Computed values

Calculations on the La-Rh compound LaRh [Pnma] with phonons alone in PBEsol, at 300 K yield a mean free path of electrons at 300 K of 7.0 nm.
With phonons alone in PBEsol, at 300 K, we obtain for beta-zirconium monosilicide [Cmcm] a mean free path of electrons at 300 K of 20.1 nm.